Computed values

Compound; Symmetry; Theory; Photon energy at which the direct absorption coefficient reaches 1 μm⁻¹ [eV]; Theoretical absorption edge offset above E_g [eV]; Photon energy at which the direct absorption coefficient reaches 10 μm⁻¹ [eV]; Direct optical absorption coefficient α at λ = 589 nm [per μm]; Ideal solar conversion efficiency of a 0.5 micron thick PV cell without phonon-assisted absorption [%]
C7H7CuNO6; C2/c, #15; r2SCAN+rVV10 shifted to the HSE06 gap; 4.31; 0.10; 5.69; 0.00; 0.0
C14H10BrNO2; Cc; r2SCAN+rVV10 shifted to the HSE06 gap; 3.91; 0.05; 4.82; 0.00; 0.1
C5H6N2O5; P-1; r2SCAN+rVV10 shifted to the HSE06 gap; 3.69; 0.15; 3.70; 0.00; 0.6
Rb3Cd2SnF9; P-3m1; r2SCAN shifted to the HSE06 gap; 4.26; 0.92; 4.30; 0.00; 0.0
RbNa2PuF6; R3, #146; r2SCAN shifted to the HSE06 gap; 4.33; 0.57; 6.77; 0.00; 0.1
NiPdAlF6; C2/c; r2SCAN+U shifted to the HSE06 gap; 3.44; 0.05; 5.54; 0.00; 0.5
copper selenate; P21/m, #11; r2SCAN shifted to the HSE06 gap; 3.87; 0.06; 3.93; 0.00; 0.1
Na(N2H4)2(BH4); Cc, #9; r2SCAN shifted to the HSE06 gap; 6.82; 0.04; 7.42; 0.00; 0.0
Na2Pt(OH)6; P-3; r2SCAN+rVV10 shifted to the HSE06 gap; 4.91; 0.42; 5.13; 0.00; 0.0
SrPtNpO6; P-31c, #163; r2SCAN shifted to the HSE06 gap; 3.09; 0.17; 3.51; 0.00; 3.6
Nb2P4O15; P-1, #2; r2SCAN shifted to the HSE06 gap; 5.42; 0.12; 5.67; 0.00; 0.0
C10H10F4N3NbO; Cc, #9; r2SCAN+rVV10 shifted to the HSE06 gap; 3.82; 0.24; 3.82; 0.00; 0.2
C10H8CdCl2I2N2; P21/c, #14; r2SCAN+rVV10 shifted to the HSE06 gap; 4.09; 0.53; 4.91; 0.00; 0.1
NaScIn2Br6; R3, #146; r2SCAN+rVV10 shifted to the HSE06 gap; 3.62; 0.09; 3.71; 0.00; 0.9
potassium aurate; Cmcm, #63; r2SCAN shifted to the HSE06 gap; 4.32; 1.09; 4.58; 0.00; 0.1
SnGeO3; R-3; r2SCAN+rVV10 shifted to the HSE06 gap; 3.94; 1.13; 4.02; 0.00; 0.0
LiCdSBr; P3m1, #156; r2SCAN+rVV10 shifted to the HSE06 gap; 2.98; 0.02; 3.83; 0.00; 4.7
AgGa(SeO4)2; C2/m, #12; r2SCAN shifted to the HSE06 gap; 3.92; 0.70; 5.36; 0.00; 0.4
C14H28Li4O20; P-1, #2; r2SCAN+rVV10 shifted to the HSE06 gap; 3.75; 0.01; 3.75; 0.00; 0.3
KNaGa2Br8; R-3, #148; r2SCAN+rVV10 shifted to the HSE06 gap; 4.78; 0.02; 5.25; 0.00; 0.0
CN; Pnnm, #58; r2SCAN shifted to the HSE06 gap; 6.18; 0.97; 6.57; 0.00; 0.0
SrGeOS2; P212121, #19; r2SCAN shifted to the HSE06 gap; 4.50; 0.10; 4.91; 0.00; 0.0
TiSb(PO4)3; R3c; r2SCAN shifted to the HSE06 gap; 4.73; 0.21; 4.97; 0.00; 0.0
uranyl iodate; P21/c, #14; r2SCAN shifted to the HSE06 gap; 4.32; 0.12; 4.40; 0.00; 0.0